First-principles data

transition-state theory on rev-vdW-DF2//r2SCAN+rVV10 predicts that the reaction aniline → NHPh* + H* (by N-H scission) on bare noncrystalline Al2O3 (supercell area 1.11 nm², p_gas = 10 Pa) (remark: this method missed its lab check on sticking probabilities; one patch of a glass that a learned potential made; the product can fall back, so it assumes a further step that takes 1 s) has a log10 of the net rate per site in s⁻¹ at 150 °C, ignoring competing reactions of 0.2, a log10 of the net rate per site in s⁻¹ at 250 °C, ignoring competing reactions of 0.1, a log10 of the net rate per site in s⁻¹ at 350 °C, ignoring competing reactions of -1.4 and a log10 of the net rate per site in s⁻¹ at 450 °C, ignoring competing reactions of -3.0.
transition-state theory on rev-vdW-DF2//r2SCAN+rVV10 gives the reaction [C6H5S]* + Hf(NMe2)4 → NMe2* + [C6H5S]Hf(NMe2)3 (Hf(NMe2)4 = tetrakis(dimethylamido)hafnium) at a full inhibitor layer of benzenethiol (bound by PhSH + OH* → C6H5S* + H2O; 4.2 per nm²) on amorphous HfO2 with 6.7 OH per nm² (1.19 nm² cell, gas at 10 Pa) (remark: not checked against measurements; from a constrained structure, not a true saddle; one patch of a glass that a learned potential made; with estimated vibrations) a log10 of the net rate per site in s⁻¹ at 150 °C, ignoring competing reactions of -31.4, a log10 of the net rate per site in s⁻¹ at 250 °C, ignoring competing reactions of -26.9 and a log10 of the net rate per site in s⁻¹ at 350 °C, ignoring competing reactions of -23.8.
transition-state theory on r2SCAN+rVV10 gives the reaction O-H* + MoOCl4 → O-MoOCl3* + HCl at a full inhibitor layer of bis(dimethylamino)dimethylsilane (bound by SiMe2(NMe2)2 + H* → SiC4H12N* + C2H7N; 2.1 per nm²), less one molecule per cell, on amorphous SiO2 with 4.1 OH per nm² (1.45 nm² cell, gas at 10 Pa) (remark: not checked against measurements; one patch of a glass that a learned potential made; the adsorbed precursor is ionized, so this holds only at about one per cell; the reference layer relaxed to a lower form; the slab has a lower form; with estimated vibrations) a log10 of the net rate per site in s⁻¹ at 250 °C, ignoring competing reactions of -1.1, a log10 of the net rate per site in s⁻¹ at 400 °C, ignoring competing reactions of -0.8 and a log10 of the net rate per site in s⁻¹ at 550 °C, ignoring competing reactions of -0.6.
transition-state theory on rev-vdW-DF2//r2SCAN+rVV10 gives the reaction [C6H13S]* + MoCl5 → Cl* + [C6H13S]MoCl4 at a full inhibitor layer of hexanethiol (bound by HexSH → C6H13S* + ½ H2; 5.6 per nm²), less one molecule per cell, on TiN(100) (clean surface) (supercell area 1.78 nm², p_gas = 10 Pa) (remark: not checked against measurements; from a constrained structure, not a true saddle; the adsorbed precursor is ionized, so this holds only at about one per cell; the products lie above the transition state; with estimated vibrations) a log10 of the net rate per site in s⁻¹ at 250 °C, ignoring competing reactions of -2.7, a log10 of the net rate per site in s⁻¹ at 400 °C, ignoring competing reactions of -2.5 and a log10 of the net rate per site in s⁻¹ at 550 °C, ignoring competing reactions of -2.3.
transition-state theory on optB88-vdW//r2SCAN+rVV10 predicts that the reaction [C5H7O2]* + Zr(NMe2)4 → NMe2* + [C5H7O2]Zr(NMe2)3* (Zr(NMe2)4 = tetrakis(dimethylamido)zirconium) at a full inhibitor layer of acetylacetone (enol) (bound by Hacac → C5H7O2* + ½ H2; 2.7 per nm²), less one molecule per cell, on clean Cu(111) (supercell area 1.48 nm², p_gas = 10 Pa) (remark: not checked against measurements; a product has no bond to the surface, and might desorb; from a constrained structure, not a true saddle; the product can fall back, so it assumes a further step that takes 1 s; with estimated vibrations) has a log10 of the net rate per site in s⁻¹ at 150 °C, ignoring competing reactions of 4.2, a log10 of the net rate per site in s⁻¹ at 250 °C, ignoring competing reactions of 2.9 and a log10 of the net rate per site in s⁻¹ at 350 °C, ignoring competing reactions of -0.3.
transition-state theory on ωB97M-V//r2SCAN+rVV10 gives the reaction N-H* + HfCl4 → N-HfCl3* + HCl on β-Si3N4(0001) with 6.0 Si-H and 6.0 NH per nm² (1.50 nm² cell, gas at 10 Pa) (remark: r2SCAN+rVV10 missed its lab check on sticking probabilities; a lower path may exist; with estimated vibrations) a log10 of the net rate per site in s⁻¹ at 150 °C, ignoring competing reactions of -20.5, a log10 of the net rate per site in s⁻¹ at 250 °C, ignoring competing reactions of -16.8, a log10 of the net rate per site in s⁻¹ at 350 °C, ignoring competing reactions of -14.3 and a log10 of the net rate per site in s⁻¹ at 450 °C, ignoring competing reactions of -12.4.
transition-state theory on rev-vdW-DF2//r2SCAN+rVV10 gives the reaction HfCl4 → HfCl3* + Cl* at a full inhibitor layer of acetic acid (bound by AcOH → C2H3O2* + ½ H2; 7.4 per nm²) on clean W(110) (supercell area 1.48 nm², p_gas = 10 Pa) (remark: not checked against measurements; from a constrained structure, not a true saddle; the inhibitors move aside, over an unknown barrier; the product can fall back, so it assumes a further step that takes 1 s; the top may be a constrained point on the way into the layer; with estimated vibrations) a log10 of the net rate per site in s⁻¹ at 150 °C, ignoring competing reactions of -21.3, a log10 of the net rate per site in s⁻¹ at 250 °C, ignoring competing reactions of -19.9 and a log10 of the net rate per site in s⁻¹ at 350 °C, ignoring competing reactions of -19.0.
transition-state theory on optB88-vdW//r2SCAN+rVV10 gives the reaction MoCl5 → MoCl4* + Cl* at a full inhibitor layer of hexafluoroacetylacetone (enol) (bound by Hhfac → C5HO2F6* + ½ H2; 2.6 per nm²), less one molecule per cell, on clean Mo(110) (supercell area 1.54 nm², p_gas = 10 Pa) (remark: not checked against measurements; an upper limit; other bonds change too; with estimated vibrations) a log10 of the net rate per site in s⁻¹ at 250 °C, ignoring competing reactions of 4.1, a log10 of the net rate per site in s⁻¹ at 400 °C, ignoring competing reactions of 4.1 and a log10 of the net rate per site in s⁻¹ at 550 °C, ignoring competing reactions of 4.0.
transition-state theory on r2SCAN+rVV10 gives the reaction [C4H9S]* + HfCp(OMe)3 → OMe* + [C4H9S]Hf(C5H5)(OMe)2 (HfCp(OMe)3 = (cyclopentadienyl)trimethoxohafnium) at a full inhibitor layer of butanethiol (bound by BuSH → C4H9S* + ½ H2; 5.7 per nm²) on clean Ru(0001) (supercell area 1.57 nm², p_gas = 10 Pa) (remark: not checked against measurements; from a constrained structure, not a true saddle; the final products' energy is unknown; with estimated vibrations) a log10 of the net rate per site in s⁻¹ at 150 °C, ignoring competing reactions of -73.6, a log10 of the net rate per site in s⁻¹ at 250 °C, ignoring competing reactions of -60.8 and a log10 of the net rate per site in s⁻¹ at 350 °C, ignoring competing reactions of -52.0.
transition-state theory on HSE06-D3(BJ)//r2SCAN+rVV10 gives the reaction Hf(OtBu)4 → Hf(OtBu)3* + OtBu* (Hf(OtBu)4 = tetrakis(tert-butoxo)hafnium) on a-Ta2O5 with a surface OH coverage of 4.7 per nm² (supercell area 1.27 nm², p_gas = 10 Pa) (remark: r2SCAN+rVV10 missed its lab check on sticking probabilities; crowded by its periodic images; one patch of a glass that a learned potential made; the product can fall back, so it assumes a further step that takes 1 s; the slab has a lower form; with estimated vibrations) a log10 of the net rate per site in s⁻¹ at 150 °C, ignoring competing reactions of -6.2, a log10 of the net rate per site in s⁻¹ at 250 °C, ignoring competing reactions of -5.5, a log10 of the net rate per site in s⁻¹ at 350 °C, ignoring competing reactions of -5.0 and a log10 of the net rate per site in s⁻¹ at 450 °C, ignoring competing reactions of -6.0.